Calculated properties

C18H12Cl4 (P-1) by HSE06+D3(BJ) (remark: doubtful: the cell isn't fully relaxed) → mean electron effective mass 0.65 m_e
PtSi2 (Pnnm) by rev-vdW-DF2 → volume 16.2 Å³/atom
wurtzite ZnS (P63mc), -3% isotropic strain within the (11-20) plane by hybrid DFT (HSE06) → calculated band gap 3.51 eV; vs lab value: unstrained ZnS (2H, P63mc): band gap = 3.91 eV (2 K, gap at Gamma)
TiPt3S3Te4Se (Cm), +2.4% biaxial strain in the (100) plane by r²SCAN+D3(BJ) → volume 23.2 Å³/atom
Ba2PbTiO6 (Fm-3m), +1% isotropic strain within the (001) plane by DFT-PBEsol → lowest optical phonon at the zone centre (negative if imaginary) -46.87 cm⁻¹, mean electronic relative permittivity 6.168, long-wavelength refractive index (mean over directions) 2.484
Bi2Ta2O7 (Fd-3m), cell parameters taken from Bi2Ir2O7 by hybrid DFT (HSE06) → calculated band gap 0.00 eV
ReNi7 (Fm-3m) by DFT (LDA) (remark: doubtful) → formation energy 0.05 eV/atom
Mo3Si2 (P4/mbm) by PET-OMat-S (machine-learned potential) → elastic constant C44 122.8 GPa, Poisson's ratio (Hill average) 0.355, longitudinal speed of sound in a polycrystal 6.233 km/s, transverse speed of sound in a polycrystal 2.955 km/s, elastic Debye temperature 406.4 K